We ran PBEsol on Ti3GaO in Cmcm and found that its mean density of states in a window of roughly ±0.4 eV centred on E_F is 0.661 states/eV per atom.
When Sc2SnO2 in I4/mmm is calculated with r²SCAN, the a-axis length is 3.587 angstrom, the lattice parameter c is 13.32 angstrom, the density ρ is 4.662 g/cm³, the average nearest-neighbor distance is 2.337 angstrom and the average bond length from Sn to its 20 closest atoms is 3.603 angstrom.
When CdSiSbAs in I212121 is calculated with SevenNet-l3i5 (machine-learned potential), the VRH shear modulus G is 15.13 GPa, the isotropic Young's modulus in the Voigt–Reuss–Hill (VRH) scheme is 40.86 GPa, the highest Γ-point phonon frequency of the simulation cell is 310.8 cm-1, the excess enthalpy over a mechanical mixture of I-42d CdSiAs2 and I-42d CdSiSb2 is 33.66 meV per atom, the Poisson's ratio (Hill) is 0.350 and the isotropic aggregate V_P is 3.620 km/s.
When the (110) surface of NiCuAl2 in Fm-3m (10.3 Å film) is calculated with PBEsol, the surface energy σ is 1.48 J/m^2.